{"formula": "one Ni atom on free-standing monolayer 1H-MoS2 with one S vacancy in the top face, under 2% biaxial tensile strain", "case": "at the transition state for passing through", "xc": "r2SCAN+rVV10", "h above the central plane of the sheet [Å]": -0.07, "Bader charge of Ni [e]": 0.15, "Hirshfeld-partitioned spin magnetization on Ni [Bohr magnetons]": 0.00, "net spin moment [Bohr magnetons]": 0, "minimum Ni–Mo distance [Å]": 2.23, "minimum Ni–S distance [Å]": 2.27}
{"formula": "a-HfO2-coated a-Al2O3", "case": "Al atom (bonded to 5 O at 1.82 to 1.97 Å; 1.6 Å from the defect's centre; 0.1 Å into the amorphous HfO2 from the interface) at an O vacancy (charge +1; spin moment 1 μB; 1.7 Å into the amorphous HfO2 from the interface) in a stack", "xc": "HSE06", "remark": "one small model of the interface; includes a wider rearrangement of the stack; the carrier is trapped on other atoms nearby", "ground-state Al partial charge from intrinsic atomic orbitals [e]": 1.27}
{"formula": "cubic GaSb", "case": "P_Sb, neutral, 1e20 defects/cm³", "xc": "PBEsol (partly with r2SCAN force constants) + T-matrix and Boltzmann transport", "remark": "the same calculation in r2SCAN missed its lab check; the host's gap nearly or wholly closes in this functional", "LTC at 300 K with the defect modelled solely by its mass difference ΔM [W/m·K]": 23.6, "lattice thermal conductivity at 300 K with defect scattering from force-constant changes only [W/m·K]": 25.8}
{"formula": "a-InGaZnO4 cooled at a rate of 270 × 10¹² K/s", "case": "Ga atom (bonded to 4 O; 3.31 Å from the defect) at an O vacancy (charge 0; the missing O was bonded to 2 In, 1 Ga and 1 Zn; nearest metals Ga at 1.5 Å, Zn at 2.2 Å, In at 2.3 Å, In at 2.8 Å and Ga at 3.3 Å)", "xc": "HSE06 on r2SCAN geometries", "remark": "such values missed their lab check; a learned potential made the glass", "gallium-71 quadrupolar coupling C_Q [MHz]": 16.3}
{"formula": "amorphous SiO2 film surface with an areal OH density of 4.1/nm²", "case": "tricarbonyl(cycloheptatriene)molybdenum adsorbed on a full inhibitor layer of bis(dimethylamino)dimethylsilane (bound by SiMe2(NMe2)2 + H* → SiC4H12N* + C2H7N; 2.1 per nm²), less one molecule per cell,, 1.45 nm² cell", "xc": "transition-state theory on rev-vdW-DF2//r2SCAN+rVV10", "remark": "not checked against measurements; one patch of a glass that a learned potential made; the reference layer relaxed to a lower form; the slab has a lower form; with estimated vibrations", "Arrhenius Ea for molecular desorption at 250 °C [eV]": 0.61, "log10 of the rate constant for non-dissociative desorption in s⁻¹ at 150 °C": 10.6, "log10 of the rate constant for non-dissociative desorption in s⁻¹ at 250 °C": 12.0, "log10 of the rate constant for non-dissociative desorption in s⁻¹ at 350 °C": 13.0}
{"formula": "hydroxylated anatase TiO2(001) (4.7 terminal OH per nm²) with adsorbed CH3", "case": "coverage 0.78 per nm², intact", "xc": "HSE06-D3//r2SCAN+rVV10", "remark": "not checked against measurements; the program warned about an electronic state; a self-trapped state could be lower; the gap nearly closes, so it's sensitive to the cell and method; the real surface's reconstruction is left out", "adsorption energy E_ads (negative = exothermic) [eV]": -1.20}
{"formula": "fluorinated wurtzite ZnO(10-10), with 11.9 F per nm²", "case": "reaction Zn* + 2 F* + 2 Hdmae(g) → Zn vacancy + Zn(dmae)2(g) + 2 HF(g) (dmae = 2-dimethylaminoethoxide) at a top Zn atom (originally bonded to 4 F and 1 O), 1.34 nm² cell", "xc": "r2SCAN+rVV10", "remark": "this method missed its lab check on which materials etch; the surface is metastable, as it has a lower form", "net reaction energy per atom removed [eV]": 2.32}
{"formula": "4H-SiC", "case": "Mo_C, on the 2b site with 4 Si neighbours at a mean 1.88 Å", "xc": "DD-RSH-CAM", "maximum stable charge state [e]": 3, "lowest charge state that is stable [e]": -1}
{"formula": "lanthanum and niobium co-doped tetragonal-phase Hf0.5Zr0.5O2 (P42/nmc), at 12.5% and 12.5% of cation sites, respectively", "case": "stress-free, one quasi-random Hf12Zr12La4Nb4O64 cell", "xc": "HSE06 on r2SCAN+rVV10 geometries", "remark": "the same calculation in r2SCAN+rVV10 missed its lab check", "relative energy with respect to the ferroelectric Pca2_1 phase [meV per formula unit]": -41.8}
{"formula": "intermediate of the gas-phase ligand exchange Ir(acac)(cod) + BH3 → IrH(cod) + BH2OC(CH3)(CHC(CH3)(O))", "case": "singlet, with both the old and the new bonds; acac: acetylacetonate, cod: 1,5-cyclooctadiene", "xc": "PBE0-D3(BJ)//ωB97X-D3(BJ)", "remark": "not checked against measurements", "relative enthalpy ΔH at 298 K (isolated reactants taken as zero) [kJ/mol]": -106.4}
{"formula": "gas-phase dissociative ionization e⁻ + Se(OH)(OEt) → Se(OEt)⁺ + OH + 2 e⁻", "xc": "PBE0-D3(BJ)//ωB97X-D3(BJ)", "remark": "not checked against measurements", "thermodynamic threshold (T = 0 K) [eV]": 11.28}
{"formula": "otherwise clean (2×1)-Si(001) with a lone P atom right below the active site", "case": "reaction BH2* → BH* + H* (decomposition of an adsorbed fragment; the group's H moves to a surface Si atom that is three or more bonds from its site, and its B atom bonds to a surface Si atom that is two bonds from its site) at the two atoms of one dimer (Si-BH2 and Si-H), 2.36 nm² cell", "xc": "transition-state theory on r2SCAN+rVV10", "remark": "this method missed its lab check on barriers; its electronic state is in doubt; the surface rearranged as it relaxed", "common logarithm of the reaction rate constant over the barrier (s⁻¹) at T = 400 °C": 4.2, "common logarithm of the reaction rate constant over the barrier (s⁻¹) at T = 600 °C": 6.2, "common logarithm of the reaction rate constant over the barrier (s⁻¹) at T = 800 °C": 7.5, "common logarithm of the reaction rate constant over the barrier (s⁻¹) at T = 1000 °C": 8.4}
{"formula": "B-Ta2O5", "sg": "C2/c", "case": "Ag_i", "xc": "r2SCAN with HSE06 band edges", "remark": "a lower state may be missing", "lowest charge state that is stable [e]": 0.00}
{"formula": "NiSi2-on-NiSi2(111) thermal ALD (Si-terminated starting surface, NiCl2 pulse then SiH2I2 pulse)", "case": "doses: 10 Pa for 2 s then 100 Pa for 10 s, with 5 s purges", "xc": "a mean-field microkinetic model on RPBE//rev-vdW-DF2 (worse than guessing on published processes)", "remark": "this model missed its lab check; growth from the precursor alone may be false; some by-products' volatility is assumed; saturation is unsure, as dense layers rebuild the surface; no growth of NiSi2; that may be false, as this functional puts deposition too far uphill", "net Ni GPC at 100 °C [atoms/nm²]": 0.00, "net Si GPC at 100 °C [atoms/nm²]": 0.00, "net Ni GPC at 400 °C [atoms/nm²]": 0.00, "net Si GPC at 400 °C [atoms/nm²]": 0.00}
{"formula": "two-atom system of uncharged Ni and Ge in free space", "case": "lowest electronic state found, head-on collision, by centre-of-mass energy", "xc": "scalar-relativistic Hartree-Fock", "remark": "not checked against measurements", "turning-point distance for a collision energy of 1000 eV [Å]": 0.554, "turning-point distance for a collision energy of 3000 eV [Å]": 0.3892}
{"formula": "NH3 adsorbed on Si-terminated TiSi2(111) (Strukturbericht C54)", "xc": "r2SCAN+rVV10//rev-vdW-DF2", "remark": "the same calculation in rev-vdW-DF2 missed its lab check on binding energies", "ΔG of adsorption at 200 °C and a pressure of 10 Pa, harmonic adsorbate model [eV]": 0.42, "ΔG of adsorption at 300 °C and a pressure of 10 Pa, harmonic adsorbate model [eV]": 0.65, "ΔG of adsorption at 400 °C and a pressure of 10 Pa, harmonic adsorbate model [eV]": 0.87}
{"formula": "the gas-phase ligand exchange Ir(acac)(cod) + Si2H6 → IrH(cod) + CH3C(O)CHC(CH3)OSiH2SiH3", "case": "acac: acetylacetonate, cod: 1,5-cyclooctadiene", "xc": "r2SCAN-D4//ωB97X-D3(BJ)", "remark": "not checked against measurements", "ΔHTS (298 K, singlet, step 1 of 2, vs. separated reactants) [kJ/mol]": 11.9}
{"formula": "decomposition of surface-bound CH2CCH2 to surface-bound CH2CCH and hydrogen adatom on Ir(111)", "xc": "RPBE//rev-vdW-DF2", "Ea from the adsorbed reactant [eV]": 0.47, "ETS relative to the gas-phase reactant [eV]": -1.10}
{"formula": "amorphous Si2N2O (1.7 NH2/nm², 3.4 OH/nm², 3.4 NH/nm²)", "case": "reaction N-H* + BCl3 → N-BCl2* + HCl, 1.18 nm² cell, gas at 10 Pa", "xc": "transition-state theory on HSE06-D3(BJ)//r2SCAN+rVV10", "remark": "r2SCAN+rVV10 missed its lab check on sticking probabilities; its edge-sharing tetrahedra may be unusually reactive; one patch of a glass that a learned potential made; the slab has a lower form; with estimated vibrations", "log10 of the reaction probability per surface collision at 250 °C": 0.0}
{"formula": "YVB4", "sg": "Pbam", "case": "axes c < a < b", "xc": "r²SCAN", "length of lattice vector a [Å]": 6.003, "lattice parameter b [Å]": 11.620, "unit-cell edge length c [Å]": 3.440}
{"formula": "OH-covered Ni(111)", "case": "0.85 nm² cell", "xc": "optB88-vdW//rev-vdW-DF2", "remark": "not checked against measurements", "mean reaction energy per adsorbate for forming the adlayer from H2O(g) and H2(g), at 1.2 nm⁻² [eV]": -0.42, "mean reaction energy per adsorbate for forming the adlayer from H2O(g) and H2(g), at 4.7 nm⁻² [eV]": -0.32, "mean reaction energy per adsorbate for forming the adlayer from H2O(g) and H2(g), at 7.1 nm⁻² [eV]": -0.27, "mean reaction energy per adsorbate for forming the adlayer from H2O(g) and H2(g), at 9.4 nm⁻² [eV]": -0.22}
{"formula": "aqueous Si-O scission with H2PO4⁻ as the etching species (Si(OH)F2-OSiH3 cluster for SiO2)", "case": "3 further explicit waters, etchant at 1 mol/L, an alternative to the lowest path found, associative path", "xc": "ωB97M-V/C-PCM//B3LYP-D4", "remark": "this method missed its lab check", "Gibbs free energy barrier at 25 °C (largest rise from the reactants or any preceding minimum) [kJ/mol]": 43.5}
{"formula": "dissociation of adsorbed AlH(CH3)2 into adsorbed AlH(CH3) and CH3 on Al-terminated θ-CuAl2(001) with 2.2 preadsorbed acetylacetonate ligands per nm²", "case": "1.83 nm² cell, acac: acetylacetonate", "xc": "rev-vdW-DF2", "remark": "this method puts whole depositions too far uphill; the surface itself rearranges; the layer rearranges into a lower form than its reference; the layer rearranges into a higher form than its reference, and a lower one may exist; the layer has a lower arrangement that the search missed", "ΔEr (each adsorbed species calculated separately) [eV]": -0.36}
{"formula": "Mo(CO)6 + clean bixbyite Y2O3(111) system", "case": "coverage 0.52 per nm², intact", "xc": "r2SCAN+rVV10", "adsorbate net charge from Bader analysis [e]": -0.36, "vacuum energy level shift on adsorption [eV]": 0.31}
{"formula": "monoclinic HfO2", "sg": "P21/c", "case": "C on O's site next to interstitial H, charge +1, at a 3-fold site of O, C1 symmetry, local vibrational mode: the 2nd highest of 3, a bend or wag of H across its bond to C", "xc": "r²SCAN", "harmonic frequency shift on replacing the defect's hydrogen with deuterium [cm⁻¹]": -349.3, "harmonic H/D frequency ratio with the defect's H replaced by D": 1.342, "change in harmonic wavenumber when the defect's carbon-12 atom is replaced by carbon-13 [cm⁻¹]": -2.7, "harmonic wavenumber shift Δν for ¹⁸O-for-¹⁶O substitution at one oxygen atom 1.53 Å from the defect's carbon [cm⁻¹]": -3.4}
{"formula": "180° domain wall on the (11-20) plane in wurtzite Al0.667Mg0.167Ti0.167N", "case": "the armchair inversion boundary, one random arrangement of 240 sites", "xc": "r2SCAN+rVV10", "mean Al bond length inside a domain [Å]": 1.900, "mean Mg bond length inside a domain [Å]": 2.051, "mean Ti bond length inside a domain [Å]": 1.924, "average aluminum bond length at the domain wall [Å]": 1.895, "average magnesium bond length at the domain wall [Å]": 2.044, "average titanium bond length at the domain wall [Å]": 1.924}
{"formula": "rutile SnO2", "case": "Os_Sn, charge +2, atom: O with 1 Os at 1.87 Å and 2 Sn at 2.25 Å, 1.9 Å from the defect", "xc": "r²SCAN", "ground-state Bader charge of O [e]": -1.05, "shift in the QTAIM atomic charge of O from its value in the defect-free crystal [e]": 0.24}
{"formula": "loss of NH2 from gas-phase MoO2Cl(NH2)⁺ to form MoO2Cl⁺", "xc": "ωB97M-V//ωB97X-D3(BJ)", "remark": "not checked against measurements", "energy change on dissociation at 0 K [eV]": 2.93}
{"formula": "a-Si3N4 with 4.3 NH2/nm² and 4.3 NH/nm²", "case": "reaction [C4H11N]* + MoO2Cl2 → [C4H11N]·MoO2Cl2 at a full inhibitor layer of butylamine (bound by BuNH2 → C4H11N*; 1.7 per nm²), less one molecule per cell,, 1.16 nm² cell, gas at 10 Pa", "xc": "transition-state theory on HSE06-D3(BJ)//r2SCAN+rVV10", "remark": "not checked against measurements; its edge-sharing tetrahedra may be unusually reactive; one patch of a glass that a learned potential made; the reference layer relaxed to a lower form; the slab has a lower form; with estimated vibrations", "log10 of the first-order rate constant for reaction of the adsorbed species, in s⁻¹, at 400 °C": -3.3}
{"formula": "the gas-phase reaction Rh(acac)3 + HF → RhF(acac)2 + Hacac", "case": "acac: acetylacetonato", "xc": "r2SCAN-D4//PBE0-D3(BJ)", "remark": "not checked against measurements; the saddle lies below the separated products; the barrier from the reactants' complex may be much higher", "ΔH‡ (298 K), one step, relative to separated reactants [kJ/mol]": 88.0}
{"formula": "an isolated pair of neutral Si and Cs atoms", "case": "lowest electronic state found, relative to the separate atoms", "xc": "scalar-relativistic PBE0", "remark": "not checked against measurements", "interatomic potential at 0.6 Å [eV]": 842.0, "interatomic potential at 0.7 Å [eV]": 513.5, "interatomic potential at 0.8 Å [eV]": 324.2, "interatomic potential at 0.9 Å [eV]": 216.0, "interatomic potential at 1 Å [eV]": 150.0, "interatomic potential at 1.1 Å [eV]": 106.4}
{"formula": "amorphous gallium-zinc oxide (1:1 Ga:Zn)", "case": "O atom (neighbours Ga at 1.89 Å (which has 5 O), Ga at 1.89 Å (4 O), Ga at 2.00 Å (4 O); 3.71 Å from the defect) at an O vacancy holding two H (charge 0; as two H on metals; the missing O was bonded to 2 Ga and 1 Zn; nearest metals Ga at 1.8 Å, Zn at 1.9 Å, Ga at 2.2 Å, Zn at 3.2 Å and Ga at 3.2 Å)", "xc": "LAK on r2SCAN geometries", "remark": "such values missed their lab check; a learned potential made the glass", "C_Q (e²qQ/h) of ¹⁷O [MHz]": 4.78, "EFG asymmetry parameter η": 0.32}